{"compound": "Hf2CrN3", "space_group": "Immm, #71", "system": "(001)-plane biaxial strain: -1.5%", "method": "HSE06 hybrid DFT", "calculated VBM–CBM gap [eV]": 0.0}
{"compound": "KAlS2", "space_group": "I-42d, #122", "method": "DFT-LDA", "cell volume per atom [Å3/atom]": 23}